- K2TlYCl6 (space group No. 14): r2SCAN+rVV10 chlorine 3p occupation number per atom 5.6, occupied Cl 3p band centre relative to the VBM -1.66 eV
- Tl2VBr5Cl (space group No. 107): r2SCAN+U+rVV10 thallium 6s occupation number per atom 2.0, occupied Tl 6s band centre relative to the VBM -3.44 eV, thallium 6p occupation number per atom 0.8, vanadium 3d occupation number per atom 3.4, occupied V 3d band centre relative to the VBM -2.51 eV, bromine 4p occupation number per atom 5.3
- AgMgCl4 (space group No. 14): r2SCAN+rVV10 silver 4d occupation number per atom 9.5, occupied Ag 4d band centre relative to the VBM -3.21 eV, chlorine 3p occupation number per atom 5.6, occupied Cl 3p band centre relative to the VBM -2.51 eV
- KBeP3O9 (space group No. 19): DFT (r2SCAN) potassium 3p occupation number per atom 6.0, occupied K 3p band centre relative to the VBM -10.23 eV, phosphorus 3p occupation number per atom 1.2, occupied P 3p band centre relative to the VBM -5.59 eV, oxygen 2p occupation number per atom 5.0, occupied O 2p band centre relative to the VBM -2.84 eV
- Zr2NbC3 (space group Pnma): DFT (r2SCAN) zirconium 4d occupation number per atom 2.8, niobium 4d occupation number per atom 3.8, carbon 2p occupation number per atom 3.3, centroid of the occupied C 2p PDOS (EF = 0) -3.45 eV
- Cs2MgS2 (space group No. 72): r2SCAN+rVV10 cesium 5p occupation number per atom 6.0, occupied Cs 5p band centre relative to the VBM -8.10 eV, sulfur 3p occupation number per atom 5.4, occupied S 3p band centre relative to the VBM -1.03 eV
- NiRhVS4 (space group No. 74): DFT (r2SCAN) sulfur 3p occupation number per atom 4.6, centroid of the occupied S 3p PDOS (EF = 0) -3.95 eV
- C22H20N2O8 (space group No. 2): r2SCAN+rVV10 carbon 2p occupation number per atom 2.6, occupied C 2p band centre relative to the VBM -5.47 eV, hydrogen 1s occupation number per atom 0.6, occupied H 1s band centre relative to the VBM -6.87 eV, oxygen 2p occupation number per atom 4.7, occupied O 2p band centre relative to the VBM -4.52 eV